Crystal; Space group; Method; Density of states within about 0.4 eV of the Fermi level [states/eV per atom]; Energy of mixing from Ti2Ni2GeSi and Ti2Ni2GePt in the Pmn21 structure [meV/atom]
Ti4Ni4Ge2PtSi; Pm; PBE; 0.737; 1.560